Relaxed structures from a DFT study of interstitial Pd in MgZnSe2 (P-4m2)

They can include metastable forms and reference structures, such as a clean host or a free molecule. Learned potentials proposed many of the starting structures, and made any amorphous part.

A periodic cell (Mg24PdSe48Zn24, charge +1, net moment 1 μB), relaxed in r2SCAN+rVV10:
97
Lattice="0 8.1612 11.6317 8.1612 -12.2419 0 8.1612 12.2419 0" pbc="T T T"
Mg 8.209 -8.198 0.023
Mg 4.046 -4.051 0.019
Mg 8.168 -4.098 0.039
Mg 12.239 -4.095 0.037
Mg 8.186 -0.012 0.018
Mg 12.222 -0.011 0.026
Mg 4.049 4.053 0.013
Mg 8.161 4.093 0.025
Mg 12.249 4.092 0.029
Mg 8.193 8.19 0.029
Se 8.172 -6.161 1.548
Se 4.024 1.954 1.547
Se 8.154 2.034 1.531
Se 12.268 2.034 1.537
Se 4.084 6.084 1.547
Se 8.168 6.146 1.544
Se 12.242 6.151 1.541
Se 8.241 -10.297 1.557
Se 4.01 -1.951 1.559
Se 8.146 -2.043 1.554
Se 12.256 -2.045 1.557
Pd 2.046 -0.003 1.58
Se 8.228 10.282 1.567
Zn 6.124 -6.126 2.92
Zn 10.21 -6.103 2.919
Zn 6.113 -1.999 2.937
Zn 10.2 -2.04 2.928
Zn 6.127 1.999 2.919
Zn 10.208 2.036 2.904
Zn 14.294 1.994 2.929
Zn 6.127 6.113 2.923
Zn 10.206 6.096 2.916
Zn 6.124 10.233 2.945
Zn 2.062 2.094 3.16
Zn 10.2 10.152 3.172
Se 6.099 -4.069 4.274
Se 10.202 -4.08 4.304
Se 6.114 0.007 4.33
Se 10.201 0.007 4.291
Se 14.292 0 4.336
Se 6.117 4.052 4.275
Se 10.209 4.064 4.293
Se 14.3 4.055 4.273
Se 6.143 8.168 4.283
Se 2.051 4.135 4.379
Se 10.206 8.098 4.374
Se 10.208 12.25 4.529
Mg 8.143 -4.072 5.803
Mg 8.173 0.012 5.827
Mg 12.226 0.017 5.83
Mg 8.162 4.047 5.81
Mg 12.254 4.053 5.811
Mg 4.094 8.169 5.809
Mg 4.151 0.009 5.947
Mg 4.129 4.069 5.863
Mg 16.289 4.071 5.856
Mg 8.134 8.141 5.869
Mg 12.275 8.143 5.87
Mg 8.1 12.253 5.941
Se 8.138 -6.112 7.332
Se 8.144 -2.037 7.332
Se 4.11 6.129 7.337
Se 8.175 6.078 7.346
Se 12.242 6.083 7.349
Se 4.1 10.209 7.33
Se 8.155 2.035 7.373
Se 12.254 2.041 7.371
Se 4.108 2.06 7.419
Se 8.171 10.182 7.382
Se 12.251 10.181 7.388
Se 8.147 14.305 7.412
Zn 6.132 -2.023 8.743
Zn 10.203 -2.015 8.666
Zn 10.205 2.044 8.736
Zn 2.041 6.101 8.664
Zn 6.145 6.08 8.717
Zn 10.207 6.091 8.742
Zn 14.272 6.084 8.723
Zn 6.123 10.226 8.724
Zn 6.148 2.041 8.798
Zn 10.21 10.202 8.762
Zn 6.107 14.294 8.788
Zn 10.205 14.284 8.763
Se 2.04 8.164 10.014
Se 10.206 -0.016 10.096
Se 2.036 4.109 10.108
Se 10.203 4.064 10.141
Se 10.207 8.141 10.11
Se 14.214 8.147 10.071
Se 6.199 8.152 10.059
Se 6.109 12.232 10.149
Se 10.207 12.245 10.138
Se 6.148 -0.016 10.163
Se 6.116 4.092 10.168
Se 14.293 4.095 10.168
Mg 8.104 -4.095 11.468
Mg 4.144 8.156 11.453

A periodic cell (Mg12PdSe24Zn12, charge +2, net moment 2 μB), relaxed in r2SCAN+rVV10:
49
Lattice="-4.0806 -8.1612 -5.8158 4.0806 -8.1612 5.8158 -8.1612 4.0806 5.8158" pbc="T T T"
Zn -2.055 -10.21 -2.891
Zn -6.251 -6.115 -2.793
Zn -2.041 -6.122 -2.712
Se -2.036 -12.251 -1.542
Se -6.113 -8.171 -1.542
Se -2.046 -8.199 -1.492
Se -6.1 -4.063 -1.522
Se -2.037 -4.048 -1.485
Mg -0.049 -12.192 0.002
Mg -8.145 -8.162 -0.012
Mg -4.093 -8.16 0.007
Mg -8.122 -4.118 -0.006
Mg -4.076 -4.094 0.028
Mg -0.008 -4.086 0.043
Mg -0.048 -0.047 -0.002
Mg -0.03 -8.162 0.052
Se -4.043 -10.208 1.5
Se 0.012 -10.208 1.548
Se -8.186 -6.134 1.526
Se -4.062 -6.138 1.547
Se 0 -6.122 1.543
Se -4.083 -2.035 1.524
Se 0.007 -2.038 1.538
Se 0.028 -14.284 1.59
Se -8.175 -2.04 1.607
Zn -6.125 -10.203 2.707
Zn -6.123 -5.965 2.777
Zn -2.032 -10.188 2.904
Zn 2.033 -10.201 2.926
Zn -2.015 -6.117 2.931
Zn 2.032 -6.123 2.908
Zn -2.031 -2.052 2.901
Zn -5.973 -2.039 3.023
Se -6.122 -12.234 4.211
Se -6.122 -8.187 4.218
Se -2.029 -8.167 4.287
Se 2.043 -8.157 4.277
Se -6.156 -4.091 4.316
Se -2.047 -4.073 4.277
Se -6.133 0.023 4.304
Pd -6.114 -10.202 5.808
Mg 0.012 -8.168 5.798
Mg -4.032 -8.122 5.806
Mg -4.068 -4.083 5.793
Mg 0 -4.06 5.771
Se -4.103 -6.108 7.337
Se 0.023 -6.103 7.308
Se -4.121 -2.043 7.301
Zn -2.034 -6.262 8.581

A periodic cell (Mg12PdSe24Zn12, charge +2, net moment 2 μB), relaxed in r2SCAN+rVV10 with forces of up to 0.12 eV/Å left:
49
Lattice="-4.0806 -8.1612 -5.8158 4.0806 -8.1612 5.8158 -8.1612 4.0806 5.8158" pbc="T T T"
Zn -6.116 -6.174 -2.776
Se -2.039 -12.303 -1.569
Se -6.132 -8.229 -1.527
Se -2.063 -8.232 -1.506
Se -6.134 -4.106 -1.523
Se -2.057 -4.118 -1.51
Mg -4.113 -8.196 0.024
Mg -8.165 -4.133 0.005
Mg -4.116 -4.127 0.019
Se -4.08 -10.24 1.526
Se -0.024 -10.213 1.537
Se -8.142 -6.167 1.526
Se -4.084 -6.159 1.52
Se -0.036 -6.157 1.496
Se -8.156 -2.073 1.504
Se -4.078 -2.087 1.525
Se -0.011 -2.09 1.536
Se 0.026 -14.287 1.592
Zn -10.181 -6.079 2.816
Zn -6.113 -10.221 2.899
Zn -2.073 -10.24 2.919
Zn -2.06 -6.16 2.893
Zn -6.098 -6.149 2.904
Zn -6.113 -2.097 2.893
Zn -2.054 -2.095 2.909
Zn -10.014 -2.106 3.031
Se 2.033 -8.152 4.232
Se -6.115 -12.263 4.282
Se -6.108 -8.192 4.271
Se -2.051 -8.194 4.266
Se -6.13 -4.116 4.269
Se -2.053 -4.131 4.262
Se -6.128 -0.067 4.283
Mg -0.07 -8.254 5.812
Mg -4.076 -8.193 5.792
Mg -8.103 -8.141 5.797
Mg -8.145 -4.11 5.797
Mg -4.089 -4.091 5.771
Mg -0.061 -4.072 5.801
Mg -8.151 -0.034 5.817
Mg -4.088 -0.028 5.807
Mg -8.112 4.003 5.827
Pd 2.057 -6.223 5.891
Se -4.066 -6.133 7.318
Se -4.044 -2.072 7.311
Se -0.036 -6.15 7.387
Zn -6.117 -2.065 8.537
Zn -6.118 -6.351 8.569
Zn -2.168 -6.175 8.848

A periodic cell (Mg12PdSe24Zn12, charge +2, net moment 2 μB), relaxed in r2SCAN+rVV10:
49
Lattice="-4.0806 -8.1612 -5.8158 4.0806 -8.1612 5.8158 -8.1612 4.0806 5.8158" pbc="T T T"
Zn -6.161 -5.86 -3.054
Zn -2.062 -10.134 -2.911
Zn -2.05 -6.061 -2.889
Se -2.024 -12.192 -1.554
Se -6.11 -8.052 -1.555
Se -2.059 -8.112 -1.54
Se -6.158 -4.018 -1.496
Se -2.076 -4.016 -1.546
Mg -0.02 -16.271 -0.007
Mg -4.028 -12.219 0.009
Mg -4.04 -8.086 0.016
Mg -0.027 -8.138 -0.027
Mg -8.206 -4.025 0.024
Mg -4.084 -4.024 -0.017
Mg -0.049 -4 -0.036
Se -0.017 -14.251 1.539
Se -4.067 -10.157 1.546
Se -0.022 -10.161 1.506
Se -8.192 -6.073 1.531
Se -4.137 -6.053 1.521
Se -0.047 -6.061 1.478
Se -8.206 -1.985 1.522
Se -4.13 -1.987 1.517
Se -0.021 -1.99 1.526
Zn -2.094 -6.285 2.763
Zn -2.086 -2.002 2.774
Zn -1.995 -10.155 2.929
Zn 2.008 -10.168 2.876
Zn -6.164 -6.085 2.912
Zn -6.178 -1.979 2.885
Zn -6.079 -10.156 3.007
Zn 1.826 -6.078 3
Se -6.178 -4.022 4.241
Se -6.185 0.059 4.247
Se -6.139 -12.212 4.295
Se -6.126 -8.1 4.295
Se -2.051 -8.125 4.316
Se 2.042 -8.123 4.253
Se -2.02 -4.105 4.258
Pd -2.335 -1.994 5.561
Mg -8.157 -8.133 5.819
Mg -4.105 -8.113 5.83
Mg 0.018 -8.119 5.798
Mg -4.212 -4.107 5.773
Mg -4.215 0.131 5.778
Se -4.109 -6.064 7.332
Se -0.046 -6.089 7.332
Se -4.055 -1.99 7.376
Zn -2.087 -6.054 8.709

A periodic cell (Mg24PdSe48Zn24), relaxed in r2SCAN+rVV10:
97
Lattice="0 8.1612 11.6317 8.1612 -12.2419 0 8.1612 12.2419 0" pbc="T T T"
Mg 8.157 -12.228 0.009
Mg 8.155 -8.135 0.018
Mg 4.083 -4.073 0.005
Mg 8.157 -4.091 0.011
Mg 12.24 -4.105 0.013
Mg 4.079 0.009 0.01
Mg 8.152 0.001 0.01
Mg 12.244 -0.006 0.01
Mg 4.072 4.1 0.022
Mg 8.148 4.077 0.005
Mg 12.244 4.077 0.008
Mg 8.157 8.169 0.004
Pd 10.211 -6.147 0.154
Se 8.158 -10.189 1.533
Se 4.077 -2.035 1.534
Se 8.158 -2.04 1.528
Se 12.239 -2.046 1.527
Se 4.08 2.046 1.536
Se 8.163 2.043 1.536
Se 12.236 2.038 1.533
Se 8.182 6.123 1.531
Se 12.217 6.124 1.534
Se 8.167 10.208 1.529
Se 8.007 -6.108 1.59
Se 4.225 6.124 1.6
Zn 10.189 -6.114 2.845
Zn 6.119 -2.038 2.906
Zn 10.2 -2.042 2.903
Zn 2.038 2.049 2.91
Zn 6.122 2.039 2.909
Zn 10.201 2.041 2.919
Zn 14.278 2.039 2.906
Zn 10.199 6.126 2.926
Zn 6.122 10.202 2.897
Zn 10.201 10.208 2.917
Zn 5.983 -6.123 3.016
Zn 6.259 6.117 3.012
Se 6.095 -4.062 4.313
Se 10.196 -4.089 4.267
Se 2.036 0.008 4.295
Se 6.119 0 4.29
Se 10.201 -0.003 4.291
Se 14.279 -0.003 4.283
Se 2.033 4.098 4.27
Se 6.139 4.06 4.32
Se 10.2 4.086 4.304
Se 14.26 4.061 4.32
Se 6.14 8.181 4.308
Se 10.198 8.166 4.304
Mg 8.163 -4.095 5.8
Mg 4.077 0.009 5.819
Mg 8.16 0.002 5.818
Mg 12.24 0 5.816
Mg 0.006 4.087 5.812
Mg 4.065 4.091 5.806
Mg 8.172 4.064 5.849
Mg 4.072 8.144 5.795
Mg 8.166 8.19 5.84
Mg 12.227 8.19 5.843
Mg 8.155 12.247 5.817
Mg 12.225 4.062 5.85
Se 8.158 -6.12 7.345
Se 8.148 -2.055 7.328
Se 4.076 2.053 7.34
Se 4.081 6.122 7.343
Se 8.148 6.133 7.336
Se 12.253 6.131 7.337
Se 4.09 10.184 7.324
Se 8.165 14.288 7.341
Se 8.164 2.027 7.368
Se 12.238 2.023 7.369
Se 8.161 10.222 7.365
Se 12.235 10.224 7.364
Zn 10.2 -2.124 8.671
Zn 6.122 -2.039 8.735
Zn 6.113 2.04 8.732
Zn 2.04 6.11 8.719
Zn 6.114 6.121 8.733
Zn 14.287 6.119 8.736
Zn 10.2 6.199 8.681
Zn 6.114 10.202 8.736
Zn 10.199 10.223 8.742
Zn 6.128 14.279 8.733
Zn 10.202 14.284 8.725
Zn 10.202 2.028 8.758
Se 10.196 -0.079 10.068
Se 6.118 0.001 10.11
Se 2.04 4.08 10.11
Se 6.119 4.083 10.107
Se 10.199 4.145 10.065
Se 14.28 4.079 10.109
Se 2.038 8.138 10.114
Se 6.115 8.161 10.112
Se 10.198 8.185 10.121
Se 14.282 8.162 10.111
Se 6.112 12.241 10.111
Se 10.197 12.256 10.122

A periodic cell (Mg12PdSe24Zn12), relaxed in r2SCAN+rVV10 with forces of up to 0.13 eV/Å left:
49
Lattice="-4.0806 -8.1612 -5.8158 4.0806 -8.1612 5.8158 -8.1612 4.0806 5.8158" pbc="T T T"
Zn -6.15 -6.049 -3.03
Pd -4.073 -7.411 -2.623
Se -2.087 -12.223 -1.58
Se -6.143 -4.062 -1.574
Se -2.032 -4.042 -1.57
Se -6.214 -8.247 -1.521
Se -1.963 -8.233 -1.482
Mg -8.177 -4.069 -0.051
Mg -4.085 -4.141 -0.083
Mg -0.018 -16.263 -0.027
Mg -4.101 -8.193 0.003
Se 0.01 -14.07 1.223
Se -4.102 -10.221 1.518
Se -0.003 -10.107 1.529
Se -8.17 -6.084 1.5
Se -4.081 -6.131 1.489
Se -0.014 -6.039 1.522
Se -4.09 -2.095 1.458
Se -8.141 -2.04 1.485
Se -0.028 -2.001 1.481
Zn -10.18 -1.954 2.817
Zn -6.147 -10.208 2.888
Zn -2.063 -10.177 2.889
Zn -10.225 -6.114 2.863
Zn -6.112 -6.098 2.861
Zn -2.061 -6.129 2.892
Zn 2.028 -6.116 2.893
Zn -2.077 -2.093 2.876
Zn -6.101 -2.047 2.868
Se -6.112 -8.135 4.229
Se -6.141 -12.251 4.261
Se -2.058 -8.153 4.28
Se 2.026 -8.147 4.267
Se -6.12 -4.07 4.267
Se -2.046 -4.104 4.278
Se -6.122 -0.007 4.256
Mg -8.183 -7.889 5.655
Mg -0.005 -8.192 5.788
Mg -4.105 -8.148 5.795
Mg -4.083 -4.067 5.789
Mg -0.008 -4.084 5.801
Mg -8.104 -3.984 5.85
Mg -8.167 0.043 5.763
Mg -4.134 0.025 5.843
Se -4.082 -6.107 7.308
Se -0.028 -6.144 7.3
Se -4.102 -2.036 7.323
Zn -6.106 -6.091 8.696
Zn -2.051 -6.125 8.707

A periodic cell (Mg12PdSe24Zn12), relaxed in r2SCAN+rVV10 with forces of up to 0.13 eV/Å left:
49
Lattice="-4.0806 -8.1612 -5.8158 4.0806 -8.1612 5.8158 -8.1612 4.0806 5.8158" pbc="T T T"
Zn -6.11 -6.115 -2.924
Se -6.122 -8.148 -1.554
Se -1.978 -8.099 -1.561
Se -6.098 -4.087 -1.539
Se -2.021 -4.06 -1.533
Se -1.936 -12.341 -1.448
Mg -4.046 -8.262 -0.095
Mg -8.14 -4.073 -0.025
Mg -4.058 -4.146 -0.018
Se -0.024 -1.829 1.247
Se 0.033 -14.19 1.538
Se -4.045 -10.235 1.502
Se 0.028 -10.119 1.53
Se -4.054 -6.214 1.46
Se -8.094 -6.123 1.488
Se 0.013 -6.078 1.497
Se -4.078 -2.095 1.493
Se -8.13 -2.037 1.498
Zn -10.135 -5.962 2.768
Zn -2.054 -1.987 2.839
Zn -6.076 -10.197 2.872
Zn -2.02 -10.217 2.896
Zn -2.037 -6.18 2.872
Zn -6.055 -6.143 2.884
Zn -6.099 -2.063 2.894
Zn -10.154 -1.988 2.89
Pd 0.116 -3.208 3.285
Se -6.074 -12.238 4.238
Se 2.042 -8.155 4.249
Se -6.086 -8.168 4.275
Se -2.01 -8.192 4.28
Se -2.068 -4.174 4.293
Se -6.076 -4.103 4.269
Se -6.115 -0.03 4.28
Mg -8.133 -11.98 5.672
Mg -4.044 -8.162 5.793
Mg 0.033 -8.205 5.799
Mg -4.076 -4.068 5.842
Mg -8.114 -4.028 5.784
Mg -4.073 -0.004 5.787
Mg -8.147 0.06 5.807
Mg -8.072 -8.064 5.86
Mg 0.025 -4.156 5.853
Se 0.008 -6.189 7.349
Se -4.062 -6.13 7.326
Se -4.053 -2.022 7.328
Zn -2.033 -6.156 8.718
Zn -6.088 -6.118 8.717
Zn -6.107 -2.042 8.703

A periodic cell (Mg24PdSe48Zn24, charge +1, net moment 1 μB), relaxed in r2SCAN+rVV10:
97
Lattice="0 8.1612 11.6317 8.1612 -12.2419 0 8.1612 12.2419 0" pbc="T T T"
Mg 8.168 -4.061 0.015
Mg 12.276 -4.064 0.047
Mg 4.089 -0.003 0.002
Mg 12.204 -0.011 0.018
Mg 16.289 -0.007 0.022
Mg 8.181 4.073 0.028
Mg 12.22 4.053 0.024
Mg 8.2 8.15 0.001
Se 8.185 -10.176 1.492
Se 8.176 -6.117 1.507
Se 4.071 -2.064 1.488
Se 8.175 -2.019 1.543
Se 4.075 2.057 1.492
Se 4.085 6.112 1.531
Se 8.162 6.119 1.537
Se 12.241 6.114 1.509
Se 8.177 10.187 1.519
Se 12.22 -2.026 1.575
Se 8.182 2.025 1.552
Se 12.224 2.015 1.559
Zn 6.123 -6.121 2.875
Zn 10.205 -6.137 2.908
Zn 6.098 -2.076 2.866
Zn 2.047 2.047 2.895
Zn 6.11 2.071 2.875
Zn 14.308 2.068 2.869
Zn 6.126 6.117 2.924
Zn 10.207 6.132 2.895
Zn 6.141 10.167 2.886
Zn 10.211 10.191 2.899
Zn 10.191 -2.044 2.961
Zn 10.201 2.051 2.96
Se 6.011 -0.006 4.206
Se 6.227 12.245 4.214
Se 6.095 -4.092 4.263
Se 10.176 -4.097 4.298
Se 2.044 0 4.26
Se 2.062 4.072 4.291
Se 6.142 4.07 4.301
Se 10.227 4.095 4.301
Se 14.315 4.09 4.26
Se 6.103 8.162 4.305
Se 10.191 8.161 4.288
Se 10.196 0.004 4.442
Mg 7.956 -0.095 5.748
Mg 12.436 0.097 5.749
Mg 8.119 -4.147 5.796
Mg 4.042 0.006 5.818
Mg 8.192 4.037 5.808
Mg 0.016 4.061 5.806
Mg 4.098 4.096 5.821
Mg 12.289 4.149 5.786
Mg 8.152 8.139 5.816
Mg 4.051 8.204 5.811
Mg 12.229 8.177 5.807
Mg 8.201 12.224 5.814
Se 8.152 -6.155 7.349
Se 8.026 -2.121 7.338
Pd 10.188 -0.006 7.284
Se 8.242 1.947 7.34
Se 4.137 2.044 7.336
Se 12.385 2.128 7.327
Se 8.166 6.084 7.328
Se 12.252 6.15 7.347
Se 4.086 6.153 7.33
Se 8.119 10.186 7.335
Se 12.178 10.208 7.338
Se 4.011 10.296 7.339
Se 8.226 14.266 7.33
Zn 6.146 1.995 8.75
Zn 2.043 6.072 8.696
Zn 6.127 6.122 8.707
Zn 14.281 6.118 8.741
Zn 10.203 6.157 8.698
Zn 6.108 10.245 8.747
Zn 10.151 10.2 8.735
Zn 10.255 14.259 8.715
Zn 10.069 -2.193 8.766
Zn 6.014 -2.08 8.754
Zn 10.353 2.199 8.754
Zn 6.232 14.323 8.75
Se 10.206 0.007 10.046
Se 6.098 -0.029 10.116
Se 2.065 4.054 10.092
Se 6.159 4.07 10.08
Se 10.235 4.147 10.143
Se 14.306 4.096 10.139
Se 2.019 8.089 10.135
Se 14.247 8.143 10.138
Se 6.107 8.174 10.083
Se 10.177 8.166 10.109
Se 10.201 12.232 10.112
Se 6.149 12.268 10.114
Mg 8.15 0.022 11.603
Mg 4.106 4.057 11.598
Mg 8.139 8.168 11.627
Mg 4.101 12.255 11.61

A periodic cell (Mg12PdSe24Zn12, charge +1, net moment 1 μB), relaxed in r2SCAN+rVV10:
49
Lattice="-4.0806 -8.1612 -5.8158 4.0806 -8.1612 5.8158 -8.1612 4.0806 5.8158" pbc="T T T"
Zn -2.053 -10.235 -2.918
Zn -6.121 -6.153 -2.904
Se -2.047 -4.098 -1.554
Se -2.022 -12.23 -1.484
Se -6.125 -8.19 -1.539
Se -2.034 -8.196 -1.537
Se -6.138 -4.109 -1.532
Mg -4.1 -8.213 -0.024
Mg -12.214 -4.108 0.026
Mg -8.166 -4.086 -0.006
Mg -4.141 -4.036 -0.003
Pd -1.983 -5.786 0.38
Se -0.006 -14.31 1.533
Se -4.051 -10.221 1.526
Se -8.203 -6.135 1.505
Se -8.156 -2.054 1.522
Se -4.094 -2.047 1.539
Se 0.008 -10.24 1.553
Se -4.197 -6.183 1.555
Se 0.158 -6.21 1.595
Se -0.018 -2.059 1.554
Zn -6.079 -10.222 2.898
Zn -2.041 -10.229 2.924
Zn -10.2 -2.075 2.866
Zn -2.066 -2.072 2.915
Zn -6.135 -2.039 2.907
Zn -6.288 -6.111 2.987
Zn -2.037 -6.135 2.983
Se -6.122 -12.243 4.294
Se -6.113 -8.177 4.282
Se -2.039 -8.185 4.297
Se 2.044 -8.154 4.338
Se -6.111 -4.076 4.298
Se -2.035 -4.101 4.306
Se -6.098 -0.015 4.293
Mg -8.13 -8.194 5.838
Mg -4.083 -8.175 5.818
Mg -0.02 -8.163 5.846
Mg -8.144 -4.143 5.808
Mg -4.074 -4.118 5.831
Mg 0.002 -4.106 5.839
Mg -8.096 0.044 5.817
Mg -4.059 -0.021 5.813
Se -4.027 -2.062 7.332
Se -4.065 -6.151 7.367
Se -0.001 -6.133 7.361
Zn -6.107 -5.982 8.658
Zn -2.02 -6.122 8.752
Zn -5.907 -2.016 8.85

A periodic cell (Mg12PdSe24Zn12), relaxed in r2SCAN+rVV10:
49
Lattice="-4.0806 -8.1612 -5.8158 4.0806 -8.1612 5.8158 -8.1612 4.0806 5.8158" pbc="T T T"
Zn -6.129 -6.114 -2.918
Zn -2.05 -6.122 -2.91
Se -2.037 -8.169 -1.551
Se -2.04 -12.234 -1.543
Se -6.148 -8.138 -1.507
Se -6.127 -4.081 -1.527
Se -2.027 -4.086 -1.532
Mg -0.012 -12.248 0
Mg -4.072 -8.155 -0.03
Mg -0.016 -8.163 0
Pd -10.211 -6.111 0.012
Mg -12.225 -4.095 0
Mg -8.185 -4.114 -0.02
Mg -4.07 -4.095 -0.026
Se -0.009 -14.288 1.523
Se -4.055 -10.184 1.503
Se 0.004 -10.205 1.525
Se -4.044 -6.125 1.519
Se 0.017 -6.118 1.518
Se -8.187 -2.074 1.503
Se -4.095 -2.054 1.497
Se -8.051 -6.115 1.593
Se -0.116 -2.039 1.589
Zn -6.11 -10.08 2.824
Zn -10.204 -6.123 2.849
Zn -6.143 -2.16 2.824
Zn -2.029 -10.205 2.913
Zn -2.01 -6.124 2.9
Zn 2.044 -6.124 2.917
Zn -5.994 -6.121 2.998
Zn -2.163 -2.036 2.999
Se -6.127 -12.144 4.214
Se -6.13 -0.101 4.224
Se -6.093 -8.156 4.333
Se -2.034 -8.16 4.29
Se 2.048 -8.164 4.295
Se -6.102 -4.084 4.332
Se -2.056 -4.099 4.313
Mg -4.047 -8.166 5.848
Mg 0.01 -8.146 5.815
Mg 0.007 -4.083 5.811
Mg -8.147 0.018 5.817
Mg -4.12 0.038 5.818
Mg -4.071 -4.08 5.869
Se -0.01 -6.116 7.35
Se -4.091 -2.005 7.332
Se -4.069 -6.128 7.367
Zn -6.116 -6.121 8.727
Zn -2.035 -6.126 8.776

A periodic cell (Mg12PdSe24Zn12, charge +2, net moment 2 μB), relaxed in HSE06:
49
Lattice="-4.0806 -8.1612 -5.8158 4.0806 -8.1612 5.8158 -8.1612 4.0806 5.8158" pbc="T T T"
Zn -6.116 -6.201 -2.917
Zn -2.024 -10.407 -2.751
Zn -2.015 -5.933 -2.757
Se -5.942 -4.098 -1.657
Se -2.047 -8.171 -1.577
Se -6.147 -8.164 -1.483
Se -1.996 -3.95 -1.464
Se -2.045 -12.378 -1.438
Mg -7.91 -4.088 -0.173
Mg -4.116 -8.184 0.015
Mg -4.044 -4.074 0.033
Se -0.011 -10.208 1.448
Se 0.09 -14.394 1.518
Se -4.097 -10.217 1.541
Se -4.099 -6.133 1.499
Se -0.046 -6.101 1.484
Se -8.223 -6.04 1.515
Pd -10.191 -4.089 1.468
Se -8.218 -2.126 1.506
Se -4.08 -2.025 1.517
Se 0.076 -1.948 1.542
Zn -6.116 -10.162 2.941
Zn -2.021 -10.16 2.86
Zn -6.099 -6.073 2.915
Zn -2.069 -6.129 2.905
Zn -6.096 -2.086 2.913
Zn -2.073 -2.009 2.939
Se 1.873 -8.166 4.203
Se -2.093 -8.168 4.29
Se -6.137 -8.123 4.274
Se -6.09 -4.078 4.308
Se -2.024 -4.071 4.258
Se -6.121 -0.039 4.279
Se -6.103 -12.239 4.439
Mg 3.864 -8.178 5.64
Mg -8.118 -8.202 5.82
Mg -4.121 -8.151 5.807
Mg -0.086 -8.143 5.83
Mg -8.125 -4.063 5.79
Mg -4.035 -4.075 5.818
Mg -0.046 -4.093 5.846
Mg -8.098 0.034 5.833
Mg -4.121 -0.014 5.83
Se -4.04 -6.121 7.35
Se -0.002 -6.119 7.372
Se -4.065 -2.043 7.365
Zn -6.136 -6.097 8.626
Zn -6.159 -2.062 8.645
Zn -2.027 -6.152 8.769

A periodic cell (Mg12PdSe24Zn12, charge +1, net moment 1 μB), relaxed in HSE06:
49
Lattice="-4.0806 -8.1612 -5.8158 4.0806 -8.1612 5.8158 -8.1612 4.0806 5.8158" pbc="T T T"
Zn -6.079 -6.201 -2.941
Zn -1.988 -6.044 -2.669
Zn -2.031 -10.26 -2.642
Se -6.01 -4.119 -1.618
Se -6.142 -8.152 -1.476
Se -2.006 -12.322 -1.428
Se -1.993 -3.991 -1.437
Se -2.031 -8.142 -1.319
Mg -8.086 -4.093 -0.235
Mg -4.073 -4.075 0.031
Mg -4.143 -8.147 0.089
Mg 0.061 -8.142 0.11
Se 0.122 -14.401 1.532
Se -4.077 -10.223 1.52
Se 0.024 -10.25 1.51
Se -8.261 -6.023 1.511
Se -8.231 -2.133 1.487
Se -4.08 -2.031 1.527
Se -4.128 -6.092 1.557
Se -0.021 -6.062 1.551
Pd -10.182 -4.085 1.552
Se 0.081 -1.94 1.564
Zn -6.148 -10.195 2.835
Zn -2.022 -10.197 2.872
Zn -6.174 -6.064 2.916
Zn -2.073 -6.114 2.928
Zn -6.137 -2.079 2.884
Zn -2.046 -1.996 2.924
Se -6.133 -12.269 4.166
Se -6.156 -8.161 4.222
Se 1.973 -8.17 4.211
Se -6.155 -0.008 4.227
Se -2.068 -8.181 4.28
Se -6.149 -4.062 4.312
Se -2.028 -4.054 4.279
Mg -8.084 -8.223 5.847
Mg -4.138 -8.211 5.756
Mg -0.024 -8.187 5.786
Mg -4.074 -4.072 5.785
Mg -0.018 -4.097 5.832
Mg -4.16 0.048 5.786
Mg -8.086 0.057 5.862
Se -4.076 -6.159 7.256
Se 0.05 -6.158 7.303
Se -4.108 -2.007 7.281
Zn -2.028 -6.162 8.62
Zn -6.085 -6.133 8.664
Zn -6.12 -2.026 8.685
Mg -4.144 -4.104 11.441

A periodic cell (Mg12PdSe24Zn12), relaxed in HSE06:
49
Lattice="-4.0806 -8.1612 -5.8158 4.0806 -8.1612 5.8158 -8.1612 4.0806 5.8158" pbc="T T T"
Zn -2.039 -10.202 -2.895
Zn -6.242 -6.12 -2.812
Se -2.036 -12.242 -1.516
Se -6.13 -8.181 -1.496
Se -2.042 -8.149 -1.536
Se -6.145 -4.058 -1.501
Se -2.038 -4.087 -1.547
Mg -4.07 -12.23 0.008
Mg -8.148 -8.161 0.048
Mg -4.07 -8.162 0.001
Mg -0.013 -8.159 -0.003
Mg -4.072 -4.078 -0.028
Mg -0.018 -4.082 -0.002
Mg -8.202 -4.045 0
Se -4.092 -10.196 1.532
Se -0.008 -10.202 1.511
Se -8.172 -6.09 1.513
Se -4.053 -6.105 1.502
Se 0.001 -6.12 1.52
Se -4.042 -2.046 1.511
Se 0.016 -2.037 1.513
Se -0.113 -14.28 1.584
Se -8.051 -2.033 1.589
Zn -6.109 -6.003 2.822
Zn -2.044 -10.197 2.895
Zn 2.026 -10.201 2.903
Zn -2.027 -6.12 2.919
Zn 2.038 -6.121 2.914
Zn -10.204 -2.04 2.851
Zn -2.008 -2.044 2.901
Zn -6.123 -10.204 2.954
Zn -5.99 -2.043 2.992
Se -6.134 -12.344 4.223
Se -6.132 -8.064 4.222
Se -2.044 -8.163 4.293
Se 2.048 -8.166 4.289
Se -6.097 -4.078 4.333
Se -2.028 -4.077 4.3
Se -6.103 -0.007 4.335
Mg -8.151 -12.224 5.817
Pd -6.126 -10.205 5.823
Mg -8.148 -8.175 5.817
Mg -4.104 -8.194 5.793
Mg 0.007 -8.175 5.794
Mg -4.048 -4.085 5.843
Se -4.109 -6.152 7.313
Se -0.016 -6.137 7.315
Se -4.077 -2.047 7.36
Zn -2.068 -6.245 8.64
